First-principles data

| crystal | symmetry | system | measured | theory | remark | result |
|---|---|---|---|---|---|---|
| tin platinum sulfide (Sn₃Pt₂S₁₀) | C2/m | 2D sheet, thickness 1 layer | - | rVV10 | - | cleavage energy Ecl 0.36 J/m^2 |
| Hf2ZrNiPd3As4 | Cm | - | - | DFT-r2SCAN | - | E_form -0.78 eV/atom |
| Li₂Ga₂SeS₃ | C2 | - | - | PET-MAD-S 1.6+D3(BJ) (machine-learned potential) | - | mean atomic volume 20.4 A^3/atom |
| Au3Al2 | Pnma | Ag substituting for Au (next to 6 Al and 4 Au), 1 in 24 | - | DFT-r2SCAN | - | N(E) within ~0.4 eV of EF 0.225 states/eV per atom |
| CdIn₂SnAs₂P₂ | Fmm2 | - | - | DFT-r2SCAN | - | E_form -0.28 eV/atom |
| Co3PtCu3 | R3m | - | - | EAM (force field) | - | mean atomic volume 11.9 A^3/atom |
| rhombohedral lanthanum gallium oxide | R-3c | vanadium on the La site, 1 of 6 replaced | undoped LaGaO3 (orthorhombic perovskite, Pnma): band gap = 4.4 eV | DFT-HSE06 | doubtful | calculated maximum gap around the Fermi energy 3.239 eV |
| palladium nickel antimonide (PdNiSb) | F-43m | - | - | DFT-HSE06 | - | N(E) within ~0.2 eV of EF 0.466 states/eV per atom; average Fermi velocity 9.352 10⁵ m/s |
| intermetallic Cu₃AuAg₆ | C2 | - | - | DFT-r2SCAN | doubtful: the cell and its end members may not have kept one structure | energy relative to the composition-weighted average of Au₂Ag₃ and Cu₂Ag₃ in their Immm forms 6.903 meV per atom |
| intermetallic HfTa₄Nb₅ | P4/mmm | (101) facet, 9.7 Å thick layer | - | DFT-HSE06 | doubtful: it includes the strain energy of another functional's geometry | specific surface energy 2.36 J/m^2 |
| zirconium chromium nitride (Zr₃Cr₂N₅) | C2/m | (100) facet, 17.5 Å thick layer | - | DFT-HSE06 | - | E_vac − EF 4.16 eV |
| In₈N₅As₃ | P3m1 | neutral N vacancy (VN) (site 1 of 5), supercell size: 48 atoms | - | HSE12 | - | N(E) within ~0.4 eV of EF 0.106 states/eV per atom |